Calculations on the etch step (*N)2(*NH)SiF + HF(g) + H2O(g) → (*N)(*NH)SiF2 + *NH + H2O(g) (HF breaking the Si-N back bond (to *N), with H2O as the proton's relay) on (0001) surface of β-Si3N4 with 6.0 OH nm⁻² and 6.0 NH nm⁻² (1.50 nm² surface cell) with HSE06-D3(BJ)//r2SCAN+rVV10 (remark: not checked against measurements; the surface is metastable, as it has a lower form) yield a joint adsorption energy of both molecules prior to reaction, with negative values for bound states of -1.09 eV, a ΔEr from isolated reactants to desorbed products of 0.06 eV, a lowest reaction energy found among the sites, separated reactants to separated products of -0.12 eV and a ΔE_rxn (separated reactants → adsorbed products, before desorption) of -0.43 eV.
Calculations on the etch step (*O)3SiCl + HF(g) + NH3(g) → (*O)3SiF + HCl(g) + NH3(g) (HF replacing Cl, with NH3 as the proton's relay) on SiO2(101) (α-cristobalite, 4.9 Cl/nm²) (1.63 nm² surface cell) with r2SCAN+rVV10 (remark: not checked against measurements) yield a simultaneous adsorption energy of both reactant molecules (below zero when bound) of -1.08 eV and a relative energy of the separated products (separated reactants = 0) of -0.55 eV.